TmCuO2 [P63/mmc] was studied in DFT-HSE06, where its atomic volume equals 14.7 Å3/atom.
PtGaSe [P2<sub>1</sub>/c, #14] was studied in DFT-r2SCAN, where its heat of formation equals -0.63 eV per atom.